Q: What does r2SCAN+rVV10 shifted to the HSE06 gap give for CsInNpCl6 (P312)?
A: The calculated onset above band gap is 0.02 eV, the onset of direct absorption at 10 per μm is 2.49 eV, the direct absorption at 589 nm is 0.00 per μm and the efficiency of an ideal solar cell 0.5 μm thick by direct absorption is 8.6 %.

Q: What does r2SCAN+rVV10 shifted to the HSE06 gap give for monoclinic Rb₂Y₂PuS₆ (C2/m)?
A: The calculated onset above band gap is 0.11 eV, the onset of direct absorption at 10 per μm is 3.19 eV, the direct absorption at 589 nm is 0.00 per μm and the efficiency of an ideal solar cell 0.5 μm thick by direct absorption is 11.5 %.